First-principles data

r2SCANh run on CaInVF6 [P312], neutral O interstitial, 27-atom cell finished: total magnetic moment per cell = 4 μ_B
PBEsol run on carbon nitride imide (HC2N3), neutral N self-interstitial, 48-atom supercell finished: total magnetic moment per cell = 1 μ_B, maximum local spin moment = 0.250 μ_B
PBEsol run on Rb2MoO4 [C2/m], Cl substituting for O (site 1 of 3), 1 in 16 (remark: doubtful: it relaxed to a cell whose proportions differ from the given one's by over 8%) finished: total magnetic moment per cell = 1 μ_B, maximum local spin moment = 0.621 μ_B
rVV10 run on MoTiSTe3 [P3m1], vanadium on the Ti site, substitution level 1/4 (remark: doubtful: the moment doesn't fit the electron count, so bands are partly filled on this k-mesh) finished: total magnetic moment per cell = 1.296 μ_B, maximum local spin moment = 0.963 μ_B
r²SCAN run on Rb2PdI2Br4 [I4/mmm], neutral Br vacancy, 36-atom cell finished: total magnetic moment per cell = 1 μ_B, maximum local spin moment = 0.463 μ_B
HISS run on magnesium palladium copper oxide MgPdCuO4 [Imma], neutral Mg on the Pd site, 28-atom supercell finished: total magnetic moment per cell = 6 μ_B, maximum local spin moment = 0.931 μ_B
rMGGAC run on cubic dimanganese trioxide, neutral H interstitial defect, 40-atom supercell finished: total magnetic moment per cell = 63 μ_B, maximum local spin moment = 3.918 μ_B
PBEsol run on MgO (magnesia) [Ibam], N on the O site (site 1 of 3), substitution level 1/24 finished: total magnetic moment per cell = 1 μ_B, maximum local spin moment = 0.599 μ_B
r²SCAN run on BaGaTaO5 [C2/c], Pb substituting for Ga, 1 in 4 finished: total magnetic moment per cell = 1 μ_B, maximum local spin moment = 0.174 μ_B
PBEsol+SOC run on cubic monocalcium silicate perovskite, Fe on the Ca site, substitution level 1/8 finished: total magnetic moment per cell = 3.999 μ_B, maximum local spin moment = 3.573 μ_B, maximum magnitude of the site-projected orbital moment = 0.145 μ_B
PBEsol run on monoclinic nickel(II) tungstate, Na on the W site, substitution level 1/4 (remark: not the ground state) finished: total magnetic moment per cell = 5 μ_B, maximum local spin moment = 0.827 μ_B
rVV10 run on Mo4SSe2Te5 [P3m1], neutral F interstitial, 36-atom cell (remark: doubtful) finished: total magnetic moment per cell = 0.342 μ_B, maximum local spin moment = 0.073 μ_B
r2SCAN+D3(BJ)-ATM run on Ga2AlB5N8 [Pm], neutral B vacancy (site 2 of 5), 32-atom cell finished: total magnetic moment per cell = 1 μ_B, maximum local spin moment = 0.434 μ_B
r²SCAN run on NbRb3Se3Te [R3m], neutral Rb self-interstitial, 32-atom supercell finished: total magnetic moment per cell = 1 μ_B, maximum local spin moment = 0.277 μ_B
LDA run on Mg2CoH5 [P4/nmm], neutral H vacancy (site 2 of 2), 32-atom cell (remark: doubtful: the moment doesn't fit the electron count, so bands are partly filled on this k-mesh) finished: total magnetic moment per cell = 0.630 μ_B, maximum local spin moment = 0.154 μ_B
PBEsol+U run on fluorite plutonium(IV) oxide, P on the O site, with 3.12% phosphorus finished: total magnetic moment per cell = 63 μ_B, maximum local spin moment = 3.672 μ_B
LDA run on RuAl2 intermetallic [I4/mmm], Ta on the Ru site, substitution level 1/9 (remark: doubtful) finished: total magnetic moment per cell = 0.399 μ_B, maximum local spin moment = 0.125 μ_B
GAM run on TlBC4N4 [C2/c], P substituting for C, 1 in 16 finished: total magnetic moment per cell = 1 μ_B, maximum local spin moment = 0.403 μ_B
PBEsol run on indium orthovanadate-I, Ti on the In site (site 2 of 2), substitution level 1/4 finished: total magnetic moment per cell = 1 μ_B, maximum local spin moment = 0.277 μ_B
AM05 run on low quartz (silicon dioxide), Au on the Si site, with 16.7% gold finished: total magnetic moment per cell = 1 μ_B, maximum local spin moment = 0.205 μ_B
LDA run on copper indium aluminum oxide Cu2InAlO4 [C2/m], neutral In monovacancy, 32-atom supercell finished: total magnetic moment per cell = 3.005 μ_B, maximum local spin moment = 0.284 μ_B
PBEsol+SOC run on barium gadolinium palladium oxide BaGd2PdO5 [P4/mbm], Rb on the Ba site, substitution level 1/4 (remark: doubtful) finished: total magnetic moment per cell = 54.73 μ_B, maximum local spin moment = 6.726 μ_B, maximum magnitude of the site-projected orbital moment = 0.016 μ_B
LDA run on ZrSSe [P6_3mc], neutral Se monovacancy, 24-atom supercell (remark: doubtful: the moment doesn't fit the electron count, so bands are partly filled on this k-mesh) finished: total magnetic moment per cell = 1.746 μ_B, maximum local spin moment = 0.483 μ_B
PBEsol run on Mo4S2Se5Te [P3m1], neutral Mo on the Se site (site 3 of 5), 36-atom supercell (remark: doubtful: the moment doesn't fit the electron count, so bands are partly filled on this k-mesh) finished: total magnetic moment per cell = 1.486 μ_B, maximum local spin moment = 0.865 μ_B
PBEsol run on rubidium chromium iodide RbCrI3 [P-1], neutral Cr monovacancy (site 2 of 2), 30-atom supercell finished: total magnetic moment per cell = 18 μ_B, maximum local spin moment = 3.628 μ_B
PBEsol run on double perovskite strontium aluminum tantalate [Fm-3m], Pb on the Ta site, substitution level 1/4 (remark: doubtful) finished: total magnetic moment per cell = 0.232 μ_B, maximum local spin moment = 0.020 μ_B
r2SCAN+rVV10 run on titanium chromium nitride Ti3CrN4 [Pmmm], W on the Ti site (site 2 of 2), substitution level 1/12 (remark: doubtful) finished: total magnetic moment per cell = 10.12 μ_B
LDA run on rubidium nickel indium chloride RbNiInCl6 [P312], neutral In self-interstitial, 27-atom supercell finished: total magnetic moment per cell = 5 μ_B, maximum local spin moment = 1.281 μ_B
r2SCAN+rVV10 run on magnesium cadmium zinc oxide Mg6CdZnO8 [C2/m], N on the O site (site 3 of 4), with 6.25% nitrogen finished: total magnetic moment per cell = 1 μ_B, maximum local spin moment = 0.606 μ_B
r²SCAN run on SnZnSiO5 [Amm2], neutral Zn on the Sn site, 48-atom supercell finished: total magnetic moment per cell = 1.999 μ_B, maximum local spin moment = 0.473 μ_B
r2SCAN+D3(BJ)-ATM run on Al2Ga5P4As3 [R3m], Ge on the Al site (next to 1 As and 3 P), substitution level 1/6 (remark: doubtful) finished: total magnetic moment per cell = 0.250 μ_B, maximum local spin moment = 0.039 μ_B
BEEF-vdW run on CaAlB3O7 [Cmme], neutral Ca vacancy, 48-atom cell finished: total magnetic moment per cell = 2 μ_B, maximum local spin moment = 0.196 μ_B